Computed values

Calculations on a (110) film of Pd8ZnIn2 (about 12 Å thick (on the ordered crystal's own axes), with Tl for the outermost In) with PBEsol yield a WF of 4.5 eV.

Calculations on a 2D form of PtOF2 [Pca21, no. 29] (2L) with rVV10 yield an ionization energy of 9.2 eV.

Calculations on a Fe-on-vanadium substitution in VTiZr2N4 [R3m, no. 160] (1/4 substitution) with r2SCAN+rVV10 (remark: doubtful: the cells may be in different spin or electronic states, so their differences needn't come from the stated change) yield a density of states within about 0.4 eV of the Fermi energy of 0.393 states/eV per atom.

With r²SCAN, we obtain for SnGeC4Si2 [I-4] a Hill-averaged shear modulus GH of 156.8 GPa, a polycrystalline Young's modulus (Hill) of 369.9 GPa, an elastic constant C11 of 338.5 GPa, an elastic constant C12 of 117.4 GPa, an elastic constant C13 of 121.1 GPa and an elastic constant C33 of 332.3 GPa.

With HSE06, we obtain for a neutral vacancy on the Sn sublattice in a sheet of HfSn2F8 (supercell of 33 atoms) (remark: doubtful) an ionization energy of 8.0 eV.

Calculations on PbO2 [Pnma] with LDA (remark: doubtful: it includes the strain energy of another functional's geometry) yield a formation energy from the elements of -1.2 eV per atom. Experimentally, PbO2 (rutile, P42/mnm) has a formation enthalpy of -277 kJ/mol (298 K).

Calculations on a (10-10) film of RuB (about 12 Å thick, with Ga for the outermost B) with PBEsol yield a mean nearest-neighbor separation of 2.151 Å, a vertical distance between the top and bottom atoms of 12.55 Å and a first-neighbor distance from a substitutional site to the film's host atoms of 2.511 Å.

Calculations on the (11-20) surface of Na2K3RbAs2 [P3m1, no. 156] (slab thickness = 5.3 Å) with PET-OMat-S (machine-learned potential) yield an E_surf of 0.2 J/m2.

With WC, we obtain for the (11-20) surface of CsGeBiBr6 [P312, no. 149] (slab thickness = 10.9 Å) an EA of 3.5 eV.

With r²SCAN, we obtain for a neutral vacancy on the Si sublattice in PdCoSi [P4/nmm, no. 129] (supercell of 24 atoms) a density of states within about 0.4 eV of the Fermi energy of 0.624 states/eV per atom, an electron spin polarization in an energy window around EF of -45.18 %, a total magnetic moment per cell of 7.792 μ_B and a maximum spin magnetic moment on a single atom of 1.620 μ_B.

With r2SCAN+rVV10, we obtain for a neutral Cu-on-Se antisite defect (site 2 of 2) in Cu2ScYO2Se2 [P4mm, no. 99] (32-atom supercell, elemental reference states) an energy of formation of 3.8 eV.

Calculations on a neutral P-on-Te antisite defect (site 2 of 2) in SnLa4PTe2 [P2/m, no. 10] (32-atom supercell, elemental reference states) with r²SCAN yield an energy of formation of 0.4 eV.

With r²SCAN, we obtain for In2CuAgSe4 [I-42m, no. 121] a V/N of 26 Å³/atom.

With PBEsol, we obtain for Ni3Pt2CoFe [P2/m, no. 10] a D_calc of 13.24 g/cm3, a mean nearest-neighbor separation of 2.493 Å, a cell length a of 4.513 Å, a unit cell dimension b of 2.620 Å, a c of 14.53 Å and a conventional-cell β of 96.15 °.

Calculations on an Au-on-Rh substitution in Rh3Ca2As [R-3m, no. 166] (1/12 substitution) with LDA yield a density of states within about 0.4 eV of the Fermi energy of 0.534 states/eV per atom.

With SevenNet-l3i5+D3(BJ) (machine-learned potential), we obtain for KRb4F5 [I4/mmm, no. 139] an elastic constant C44 of 10.50 GPa, a Poisson's ratio (Hill) of 0.268, a polycrystalline longitudinal elastic wave velocity vl of 3.595 km/s, a speed of sound (shear waves, polycrystal) of 2.025 km/s and an elastic Debye temperature θD of 239.2 K.

Calculations on a sheet of MnV2S6 [C2/m] (1 layer) with PET-OMat-S (machine-learned potential) (remark: doubtful: it includes the strain energy of another functional's geometry) yield a formation energy from the elements of -0.8 eV per atom.

Calculations on the (11-20) surface of InNb4C2P [P-6m2, no. 187] (slab thickness = 8.0 Å) with PBEsol yield a density of states within about 0.2 eV of the Fermi energy of 0.662 states/eV per atom.

With HSE06, we obtain for the (110) surface of Zr8N3O2 [C2/m] (16.5 Å film) a density of states within about 0.2 eV of the Fermi energy of 0.360 states/eV per atom.

Calculations on Mn2PuSi2 [I4/mmm, no. 139] with LDA yield a density of states within about 0.2 eV of the Fermi energy of 1.893 states/eV per atom, an electron spin polarization in an energy window around EF of 74.60 % and a maximum spin magnetic moment on a single atom of 4.530 μ_B.

With r²SCAN, we obtain for an In-on-Al substitution (site 1 of 4) in Al7Ag [R-3m, no. 166] (1/28 substitution) a cell length a of 2.876 Å, a c of 54.95 Å, an average nearest-neighbor distance at the 12-coordinate dopant site of 2.901 Å and a ΔV_atom/V_atom of 1.859 %.

Calculations on the (010) surface of Zn2Ba3P4 [C2/m, no. 12] (slab thickness = 4.3 Å) with r2SCAN+D3(BJ)-ATM yield an E_surf of 0.8 J/m2.

With PBEsol, we obtain for the (110) surface of Pd2LaGeSb [P4/nmm, no. 129] (slab thickness = 6.7 Å) an E_surf of 1.2 J/m2.

Calculations on the (100) surface of FeSrB [P4/nmm, no. 129] (slab thickness = 5.5 Å) with HSEsol yield a density of states within about 0.2 eV of the Fermi energy of 0.317 states/eV per atom, an electron spin polarization in an energy window around EF of 34.63 % and a maximum spin magnetic moment on a single atom of 2.324 μ_B.

With HSE06, we obtain for the (010) surface of SrAu2SnS4 [I222] (15.2 Å film) an EA of 3.9 eV.

With r2SCAN+rVV10, we obtain for a neutral O vacancy (site 4 of 4) in TaNbO4 [I41] (24-atom cell, from the pure elements) an energy of formation of 6.4 eV.

Calculations on Hf substituting for Zr (7-fold site) in Zr5Te4 [I4/m] (1 in 15) with BEEF-vdW yield a density of states within about 0.4 eV of the Fermi energy of 0.682 states/eV per atom.

Calculations on the (001) surface of AlTa3 [Cmcm, no. 63] (slab thickness = 4.7 Å) with r2SCAN+SOC yield an E_surf of 2.4 J/m2.

With LDA, we obtain for the (110) surface of Sc8C2O [C2/m] (11.2 Å film) (remark: doubtful: it includes the strain energy of another functional's geometry) an E_surf of 1.6 J/m2.

With r²SCAN, we obtain for VMoPt12Pd2 [I4/mmm] a density of states within about 0.4 eV of the Fermi energy of 1.015 states/eV per atom and a ΔE_mix vs. P4/mmm VPt6Pd and P4/mmm MoPt6Pd of -0.592 meV/atom.

With GW (G₀W₀@PBEsol), we obtain for BiAlB2O6 [C2] a theoretical band gap Eg of 6.3 eV.

Calculations on InAl4As4Sb [R3m] with r²SCAN yield an electron effective mass of 0.11 m₀.